optPBE-vdW run on Mg2SiSe4 (Fd-3m) finished: lowest q = 0 optical phonon frequency ν_opt (minus sign if imaginary) = 66.42 cm^-1
DFT-PBEsol run on TaAg5Zn4 (P4/mmm) finished: lowest q = 0 optical phonon frequency ν_opt (minus sign if imaginary) = 40.30 cm^-1
PET-OMAD-S (machine-learned potential) run on La3Zn4Si2 (P-62m) finished: lowest q = 0 optical phonon frequency ν_opt (minus sign if imaginary) = 63.69 cm^-1
PET-OMAD-S (machine-learned potential) run on Ta2WMoN4 (P3m1) finished: lowest q = 0 optical phonon frequency ν_opt (minus sign if imaginary) = 100.8 cm^-1
PET-OMAD-S (machine-learned potential) run on NaAg2LaP2 (P-3m1) finished: lowest q = 0 optical phonon frequency ν_opt (minus sign if imaginary) = 82.02 cm^-1
PET-MAD-S 1.6 (machine-learned potential) run on Hf2Zr2N3 (R3m) finished: lowest q = 0 optical phonon frequency ν_opt (minus sign if imaginary) = 54.64 cm^-1
PET-OMAD-S (machine-learned potential) run on NbMo (Pm-3m), uniaxial [110] strain of -3%, laterally clamped finished: lowest q = 0 optical phonon frequency ν_opt (minus sign if imaginary) = 256.6 cm^-1
MACE-MPA-0 (machine-learned potential) run on Ca3SO6 (R-3) finished: lowest q = 0 optical phonon frequency ν_opt (minus sign if imaginary) = 131.8 cm^-1